Calculated properties

At the RPBE ΔSCF on r²SCAN+rVV10 geometries level, a surface W atom (bonded to 10 W, and to I of the adsorbate; level with the adsorbate-free surface's top heavy atom; one of 10 alike) beside reacted SiI4 (split into Si (on W) and 4 × I (on W)) on clean W(110) (surface coverage 0.88 nm⁻²) (remark: its lab check passed, but had no case like this; other products may be lower) shows a binding energy of the W 4f7/2 photoemission line (zero at the Fermi level, calibrated using one measured line) of 31.18 eV and a W 4f7/2 binding energy shift relative to the substrate peak of -0.21 eV.